First-principles data

* Si: the Si(001) surface with 3 O added, structure a8d66b: PBEsol energy relative to the initial configuration -4.49 eV